We ran DFT-PBEsol on Pd5Au2Te (I4/mmm) and found that its calculated bandgap energy is 0.00 eV. We ran DFT-r2SCAN on GaAl4NAs4 (Cm) and found that its unit cell dimension a is 12.71 Å, its lattice parameter b is 3.826 Å and its c-axis length is 9.399 Å. When the (001) face of WSTe (F-43m) (15.2 Å film) is calculated with DFT-r2SCAN, the surface energy is 0.42 J m⁻². When Ta8In2SnPbC4 (Imm2) is calculated with r²SCAN+rVV10, the density of states within about 0.4 eV of the Fermi energy is 0.430 states/eV per atom. When N at the O position in Fr2VOF5 (I4mm) (1 in 4) is calculated with DFT-PBEsol, the net spin magnetic moment per cell is 1 μB and the maximum local spin moment is 0.583 μB. We ran DFT-HSE06 on a neutral Li-site vacancy (6-fold site) in Li4RuH6 (R-3c) (44-atom cell, from the pure elements) (remark: doubtful: it includes the strain energy of another functional's geometry) and found that its defect formation enthalpy ΔHf is 3.10 eV. When the (110) face of Pb2CdSeTe2 (C2/m) (8.3 Å film) is calculated with WC, the calculated smallest direct gap is 1.356 eV. We ran DFT-r2SCAN on Au at the Zn position (4-fold site) in Zn2VO4 (Imma) (1 in 8) and found that its net spin magnetic moment per cell is 3 μB and its maximum local spin moment is 0.717 μB. We ran r²SCAN+rVV10 on the (110) face of LiSb3O4Cl2 (Amm2) (5.6 Å film) (remark: doubtful: the cell's symmetry or starting geometry may have kept it from a lower structure) and found that its calculated bandgap energy is 2.51 eV. When the (10-10) face of BaPt3 (R-3m) (3.9 Å film) is calculated with DFT-r2SCAN, the E_vac − EF is 3.01 eV. We ran r²SCAN+SOC on Hg at the Al position (next to 8 Al and 4 Nb) in Ti2TaNbAl12 (P4/mmm) (4.17% Hg) and found that its density of states within about 0.4 eV of the Fermi energy is 0.332 states/eV per atom. When NiCu11Sn4 (Pmm2) is calculated with rMS-RPBEl, the density of states within about 0.4 eV of the Fermi energy is 0.302 states/eV per atom. When Sr2AuN (P21/m) is calculated with DFT-r2SCAN, the VRH shear modulus G is 24.76 GPa, the polycrystalline Young's modulus (Hill) is 63.98 GPa, the νH is 0.292, the speed of sound (longitudinal, polycrystalline) is 3.517 km s⁻¹, the polycrystalline transverse sound velocity is 1.906 km s⁻¹ and the Debye characteristic temperature from elastic data is 221.0 K. When Zn at the Ag position in AgCu3 (P4/mmm) (12.5% Zn) is calculated with DFT-HSE06, the density of states within about 0.4 eV of the Fermi energy is 0.228 states/eV per atom. We ran SevenNet-0 (machine-learned potential) on a neutral Ga-on-Sc antisite (next to 2 Ga, 1 Se and 3 Te) in Sc4GaTe2Se (P2/m) (32-atom cell, from the pure elements) and found that its defect formation enthalpy ΔHf is 1.52 eV. When LaVNiP2 (I-4m2) is calculated with DFT-PBEsol, the bulk elastic modulus is 108 GPa. When a neutral Si vacancy (6-fold site) in Hf2Ni2Si3 (P21/m) (28-atom cell) is calculated with DFT-PBEsol, the density of states within about 0.4 eV of the Fermi energy is 0.452 states/eV per atom. When Pb at the Sn position in Zr5Sn3C (P63/mcm) (1 in 12) is calculated with DFT (LDA) (remark: doubtful: it includes the strain energy of another functional's geometry), the energy of substitution is 0.75 eV. When Si at the Sn position in YRh5SnP2 (P4/mmm) (1 in 4) is calculated with DFT-r2SCAN, the energy of substitution is 0.43 eV. We ran DFT-HSE06 on Y8Ge5S (I-4) and found that its density of states within about 0.4 eV of the Fermi energy is 0.612 states/eV per atom. We ran r²SCAN+SOC on the (001) face of Ti3Rh2Pt2 (C2/m) (12.6 Å film) and found that its E_vac − EF is 4.44 eV. When the (010) surface of FePd5 (Cmmm) (22.9 Å film) is calculated with SOGGA, the total magnetic moment per atom is 0.83 μB/atom. We ran DFT-PBEsol on Al at the Fe position (site 3 of 3) in Fe3Co5Pd2 (P3m1) (11.1% Al) and found that its density of states within about 0.4 eV of the Fermi energy is 1.234 states/eV per atom, its electron spin polarization in an energy window around EF is -44.16 %, its net spin magnetic moment per cell is 45.37 μB and its maximum local spin moment is 2.640 μB. We ran AM05 on Bi at the Sn position in ilmenite-type calcium stannate (1 in 8) and found that its net spin magnetic moment per cell is 1 μB and its maximum local spin moment is 0.150 μB. We ran DFT-HSE06 on the (100) face of BaAg2Bi2 (P4/nmm) (7.4 Å film) and found that its E_vac − EF is 4.09 eV. We ran GW (G0W0@HSE06) on a neutral O interstitial in MgH4O2Br2 (C2/m) (27-atom cell) and found that its calculated widest gap in the density of states around EF is 6.685 eV and its calculated energy separation between the highest filled and lowest empty states is 6.685 eV. We ran BEEF-vdW on the (100) surface of RhNiP (P4/nmm) (8.7 Å film) and found that its surface energy is 1.72 J m⁻². We ran MACE-MPA-0 (machine-learned potential) on CsRbFeH4 (I-4m2) and found that its bulk elastic modulus is 14 GPa. We ran HSE03+SOC on a 2D sheet of ZrSe2I2 (C2/m) (3 layers) and found that its calculated smallest direct gap is 1.722 eV. When Se at the Cl position in ZnN4H8Cl2 (C2/m) (1 in 6) is calculated with r²SCAN+D4, the energy of substitution is 3.21 eV. We ran DFT-PBEsol on Mg3La3Ir2Au (P31m) and found that its density of states within about 0.4 eV of the Fermi energy is 0.657 states/eV per atom. When the (100) surface of SrNiSiN (P4/nmm) (5.6 Å film) is calculated with DFT-r2SCAN, the E_vac − EF is 3.19 eV.